Relaxed structures from a DFT study of Si on In's site next to Zn on Ga's site in InGaAs2 (P-4m2); In and Ga in alternate (001) planes (the real alloy is mostly random)

They can include metastable forms, forms that only their symmetry keeps from distorting, and reference structures, such as a clean host or a free molecule. Many lattices were held, and may come from another functional. Learned potentials proposed many of the starting structures, and made any amorphous part.

A supercell with the defect (108 As, 53 Ga, 53 In, 1 Si and 1 Zn atoms), relaxed in r2SCAN:
216
Lattice="12.459 -12.459 0 12.459 12.459 0 0 0 17.7673" pbc="T T T"
In 12.472 -8.289 0.001
In 16.614 -8.292 0.009
In 4.153 -4.151 0.001
In 8.307 -4.177 0
In 12.46 -4.145 -0.001
In 16.585 -4.132 0.018
In 4.129 0.006 0
In 8.308 0.007 0.001
In 12.488 0.002 -0.001
Si 20.789 -0.014 0.001
In 24.889 0.003 0.029
In 8.306 4.194 0.008
In 12.459 4.155 0.002
In 16.602 4.156 0.008
In 12.467 8.3 -0.001
In 16.632 -0.03 0.052
As 20.766 -1.895 1.47
As 20.764 1.909 1.466
As 12.477 -10.37 1.605
As 8.306 -6.27 1.6
As 12.463 -6.221 1.611
As 16.618 -6.222 1.613
As 4.159 -2.073 1.606
As 8.3 -2.086 1.6
As 12.44 -2.072 1.607
As 16.595 -2.088 1.626
As 4.157 2.081 1.607
As 8.307 2.095 1.602
As 12.459 2.079 1.608
As 16.602 2.08 1.608
As 12.459 6.231 1.611
As 16.611 6.235 1.609
As 8.298 6.285 1.606
As 12.489 10.377 1.604
Ga 14.528 -2.082 2.936
Zn 18.685 -2.038 2.917
Ga 22.843 -2.022 2.887
Ga 22.85 2.019 2.921
Ga 10.383 -6.242 2.956
Ga 14.544 -6.223 2.964
Ga 18.688 -6.216 2.993
Ga 2.095 -2.08 2.968
Ga 6.232 -2.083 2.961
Ga 10.371 -2.081 2.958
Ga 18.675 2.014 2.955
Ga 2.092 2.077 2.97
Ga 6.234 2.07 2.964
Ga 10.38 2.08 2.96
Ga 14.53 2.067 2.97
Ga 10.374 6.249 2.955
Ga 14.535 6.226 2.963
Ga 18.689 6.222 2.958
As 10.358 -8.345 4.274
As 14.536 -8.304 4.318
As 6.23 -4.161 4.314
As 10.382 -4.163 4.314
As 14.543 -4.148 4.316
As 18.71 -4.123 4.262
As 2.08 -0.001 4.318
As 6.232 -0.007 4.316
As 10.382 0 4.314
As 14.54 -0.01 4.314
As 18.692 -0.01 4.304
As 22.834 -0.006 4.318
As 6.231 4.143 4.314
As 18.712 4.129 4.273
As 10.38 4.166 4.311
As 14.538 4.151 4.316
As 14.532 8.304 4.318
As 10.348 8.353 4.269
In 12.458 -12.456 5.92
In 12.441 -8.318 5.899
In 16.616 -8.297 5.927
In 8.307 -4.153 5.923
In 12.469 -4.153 5.918
In 20.734 -4.16 5.9
In 16.658 -4.149 5.885
In 4.157 0.004 5.927
In 8.309 0.004 5.924
In 12.467 0.004 5.918
In 16.635 0.015 5.907
In 20.735 0.017 5.914
In 16.633 4.137 5.901
In 20.763 4.146 5.915
In 8.305 4.16 5.924
In 12.458 4.16 5.923
In 12.427 8.326 5.891
In 16.611 8.304 5.925
As 12.454 -10.379 7.529
As 8.306 -6.235 7.527
As 12.456 -6.238 7.52
As 16.611 -6.215 7.526
As 4.15 -2.076 7.533
As 8.307 -2.075 7.531
As 12.465 -2.075 7.53
As 16.618 -2.075 7.51
As 20.764 -2.075 7.511
As 4.15 2.081 7.534
As 8.307 2.081 7.532
As 12.462 2.081 7.532
As 16.611 2.08 7.533
As 20.771 2.081 7.536
As 8.312 6.238 7.533
As 12.454 6.247 7.518
As 16.615 6.219 7.521
As 12.452 10.384 7.526
Ga 10.381 -10.383 8.887
Ga 14.531 -10.384 8.886
Ga 10.385 -6.235 8.881
Ga 14.537 -6.235 8.886
Ga 6.229 -2.079 8.884
Ga 10.388 -2.079 8.881
Ga 14.55 -2.08 8.876
Ga 18.69 -2.078 8.867
Ga 22.829 -2.078 8.873
Ga 6.229 2.075 8.885
Ga 10.385 2.074 8.884
Ga 14.54 2.079 8.888
Ga 18.689 2.074 8.881
Ga 6.228 6.229 8.88
Ga 10.385 6.227 8.884
Ga 14.533 6.227 8.882
Ga 18.687 6.223 8.881
Ga 14.528 10.378 8.883
As 10.384 -8.309 10.243
As 6.227 -4.156 10.237
As 10.387 -4.156 10.236
As 14.551 -4.149 10.246
As 18.688 -4.148 10.236
As 2.068 -0.003 10.243
As 6.228 -0.002 10.239
As 10.386 -0.002 10.239
As 14.547 -0.002 10.242
As 18.688 -0.004 10.234
As 22.84 -0.003 10.236
As 18.686 4.148 10.241
As 6.228 4.152 10.239
As 10.386 4.151 10.24
As 10.382 8.309 10.237
As 14.522 8.309 10.248
As 14.523 -8.313 10.251
As 14.548 4.15 10.251
In 8.305 -8.294 11.842
In 16.61 -8.301 11.846
In 4.149 -4.15 11.843
In 8.307 -4.145 11.841
In 12.467 -4.146 11.841
In 4.15 0.004 11.846
In 8.308 0.004 11.844
In 12.465 0.003 11.844
In 20.763 0.001 11.838
In 8.306 4.154 11.844
In 12.464 4.154 11.845
In 8.304 8.3 11.84
In 12.445 -8.321 11.867
In 16.63 -4.129 11.868
In 16.623 0.001 11.854
In 24.907 0.002 11.851
In 16.627 4.135 11.87
In 12.442 8.327 11.865
As 12.458 -6.227 13.448
As 12.463 6.234 13.45
As 12.427 -10.402 13.49
As 8.305 -6.221 13.451
As 16.613 -6.222 13.454
As 4.144 -2.073 13.456
As 8.306 -2.071 13.455
As 12.469 -2.072 13.455
As 20.764 -2.075 13.453
As 16.65 -2.049 13.499
As 4.145 2.08 13.457
As 8.306 2.078 13.456
As 12.469 2.079 13.455
As 16.652 2.053 13.497
As 20.765 2.079 13.451
As 8.305 6.23 13.454
As 16.612 6.231 13.452
As 12.426 10.41 13.492
Ga 14.526 -10.383 14.812
Ga 6.228 -6.221 14.801
Ga 10.384 -6.217 14.798
Ga 14.532 -6.231 14.802
Ga 6.227 -2.075 14.808
Ga 10.387 -2.074 14.807
Ga 14.546 -2.078 14.815
Ga 22.797 -2.092 14.846
Ga 6.227 2.076 14.81
Ga 10.387 2.073 14.809
Ga 14.546 2.072 14.811
Ga 22.798 2.09 14.841
Ga 6.228 6.225 14.81
Ga 10.386 6.215 14.797
Ga 14.536 6.226 14.806
Ga 14.525 10.381 14.812
Ga 18.738 -2.092 14.86
Ga 18.74 2.076 14.858
As 10.391 -8.287 16.164
As 14.541 -8.305 16.159
As 6.229 -4.152 16.161
As 10.382 -4.151 16.16
As 14.531 -4.162 16.153
As 18.678 -4.169 16.183
As 2.035 0 16.166
As 6.217 0 16.167
As 10.397 0 16.166
As 14.582 0.003 16.164
As 6.23 4.153 16.165
As 10.382 4.151 16.163
As 14.535 4.153 16.159
As 18.682 4.166 16.168
As 10.388 8.283 16.162
As 14.538 8.303 16.158
As 18.852 -0.005 16.319
As 22.693 0.008 16.288
In 20.767 4.115 17.747
In 20.773 -4.088 17.759
